Simulation summary

According to r²SCAN, Cd$_5$SSe$_4$ [Cm] has a lattice parameter a of 14.28 Å, a lattice parameter b of 4.305 Å and a unit cell dimension c of 10.54 Å.